Crystal & Symmetry & Case & Method & Result \\
\hline
Y2Ir2Sn & Immm & - & DFT-r2SCAN & λ_dip (reflectance) 550 nm; reflectance at the dip 41 % \\
intermetallic V2CuAl & P21/m & - & DFT-r2SCAN & copper electric field gradient (V_zz) -2.40 ×10²¹ V/m²; Cu quadrupolar asymmetry parameter η_Q 0.46; magnitude of C_Q(Cu) 12.7 MHz; highest Cu NQR frequency 6.59 MHz; aluminum electric field gradient (V_zz) 1.08 ×10²¹ V/m²; Al quadrupolar asymmetry parameter η_Q 0.76 \\
C14H15NO5 & P1 & - & r2SCAN+rVV10 & occupation n_2p per C atom 2.7; occupied C 2p band centre relative to the VBM -5.29 eV; occupation n_1s per H atom 0.6; occupied H 1s band centre relative to the VBM -5.82 eV; occupation n_2p per O atom 4.6; occupied O 2p band centre relative to the VBM -4.01 eV \\
intermetallic ZrFe5Ga7 & Imm2 & - & DFT-r2SCAN & mean atoms-in-molecules (AIM) basin volume for Zr 15.0 Å^3; mean atoms-in-molecules (AIM) basin volume for Fe 12.5 Å^3; mean atoms-in-molecules (AIM) basin volume for Ga 15.2 Å^3 \\
CsH3PO3F & P21/c & - & r2SCAN+rVV10 & formation energy -1.81 eV per atom \\
Rb2Rh2NpS6 (rubidium rhodium neptunium sulfide) & C2/m & - & DFT-r2SCAN & formation energy -1.23 eV per atom \\
Y2Pd8As (yttrium palladium arsenide) & P4/mmm & - & DFT-r2SCAN & K_0 143 GPa \\
VF5 (vanadium fluoride) & P212121 & - & r2SCAN+rVV10 shifted to the HSE06 gap & long-wavelength refractive index 1.77; electronic part of the relative permittivity (ε_el) 3.13; n at 589 nm 1.81; long-wavelength refractive-index anisotropy 0.100; refractive-index anisotropy at 589 nm 0.112; V_d 24 \\
CoPt3Sb8 (cobalt platinum antimonide) & R-3 & - & DFT-r2SCAN & mean atoms-in-molecules (AIM) basin volume for Co 13.9 Å^3; mean atoms-in-molecules (AIM) basin volume for Pt 22.7 Å^3; mean atoms-in-molecules (AIM) basin volume for Sb 23.1 Å^3 \\
intermetallic Mg3ZnSn3 & Cmmm & - & DFT-r2SCAN & CIELAB lightness 86; a* (CIELAB colour) 4; b* (CIELAB color) -1; CIELAB chroma C* 4 \\
Nb3Sb(PO4)6 & R3 & 121Sb Mössbauer spectrum & DFT-r2SCAN & δ_IS (Sb, rel. to InSb) -12.66 mm/s; Mössbauer quadrupole coupling of antimony 1.72 mm/s; antimony electric field gradient (V_zz) -3.92 ×10²¹ V/m²; Sb quadrupolar asymmetry parameter η_Q 0.00 \\
C9H13ClN2O6 & P21 & - & r2SCAN+rVV10 & volume 9.5 Å^3/atom \\
intermetallic Sc2CuGa9 & P4/mmm & - & DFT-r2SCAN & formation energy -0.29 eV per atom \\
Ba2AcSbO6 & C2/m & - & DFT-r2SCAN & antimony electric field gradient (V_zz) -0.43 ×10²¹ V/m²; Sb quadrupolar asymmetry parameter η_Q 0.47; magnitude of C_Q(Sb) 5.65 MHz; highest Sb NQR frequency 1.63 MHz \\
InSb2Se & R3m & - & r2SCAN+rVV10 & occupied Sb 5p band center relative to the Fermi level -3.05 eV; occupation n_4p per Se atom 4.5; occupied Se 4p band center relative to the Fermi level -3.11 eV \\
intermetallic WMn3Pt12 & P4/mmm & - & DFT-r2SCAN & volume 15.1 Å^3/atom \\